First-principles data

Crystal  Symmetry  Functional  Direct absorption onset at α = 1 μm⁻¹ [eV]  Calculated excess of the optical onset over the energy gap [eV]  Direct absorption onset at α = 10 μm⁻¹ [eV]  Optical absorption coefficient for vertical transitions at a wavelength of 589 nm [per μm]  Ideal PCE at 0.5 μm absorber thickness (direct transitions only) [%]
Ba$_{6}$Gd$_{2}$W$_{3}$O$_{18}$  R$\bar{3}$m, rhombohedral  r²SCAN shifted to the HSE06 gap  4.17  0.08  4.93  0.00  0.0
PbGeF$_{6}$  R$\bar{3}$, rhombohedral  r²SCAN shifted to the HSE06 gap  6.95  0.11  7.21  0.00  0.0